Calculations on the (111) surface plane of GaPtBa (space group P2₁3, cubic) (outermost layer 3 Ba, subsurface 3 Pt) with DFT-r2SCAN yield a work function of 2.2 eV.
With DFT-r2SCAN, we obtain for the (101) surface plane of IrNiO₄ (space group I4₁md, tetragonal) (outermost layer a half layer of Ni, subsurface O) a work function of 5.6 eV.
With DFT-r2SCAN, we obtain for the (010) surface plane of IrRhMo₂ (space group Pmm2, orthorhombic) (outermost layer MoIr, subsurface MoRh) a work function of 4.9 eV.
Calculations on the (001) surface plane of PtNp (space group Cmcm, orthorhombic) (outermost layer PtNp, subsurface PtNp) with DFT-r2SCAN yield a work function of 3.3 eV.